DFT results

Calculations on N-melilite (Y2Si3O3N4) with r2SCAN meta-GGA yield a mean Y on-site force constant of 183 N/m, a mean Si on-site force constant of 645 N/m, a mean O on-site force constant of 288 N/m and a mean N on-site force constant of 387 N/m. With r2SCAN+rVV10, we obtain for MgHgSe2 in Cm a mean Mg on-site force constant of 97 N/m, a mean Hg on-site force constant of 69 N/m and a mean Se on-site force constant of 111 N/m. Calculations on stannite Cu2HgGeS4 in I-42m with r2SCAN meta-GGA yield a mean Cu on-site force constant of 59 N/m, a mean Hg on-site force constant of 67 N/m, a mean Ge on-site force constant of 224 N/m and a mean S on-site force constant of 144 N/m. With r2SCAN meta-GGA, we obtain for Co2N in Pnnm, No. 58 a mean Co on-site force constant of 163 N/m and a mean N on-site force constant of 210 N/m.